Computed values

Calculations on the initial uptake of tetrakis(dimethylamido)hafnium after the inhibitor trichloro(propyl)silane (100 Pa; a full layer wherever it stays) on adsorbate-free W(110) against non-crystalline Si₃N₄ with 4.3 NH₂ and 4.3 NH per square nanometre (precursor at 10 Pa) with transition-state theory on optB88-vdW//r2SCAN+rVV10 (no better than guessing on published processes) (remark: r2SCAN+rVV10 missed its lab check on sticking probabilities; first steps on ideal surfaces, not a film's selectivity; one patch of a glass that a learned potential made; the limits are for a further step that takes 1 s or no time; the slab has a lower form; this approach missed its lab check on selectivity; uptake on Si3N4 is rough; uptake on W(110) is rough) yield a lower estimate of log10 of the relative uptake rate, W(110) vs. Si₃N₄, at T = 250 °C of 21.9 and an upper limit of the log10 uptake-rate ratio W(110)/Si₃N₄ at 250 °C of 25.1.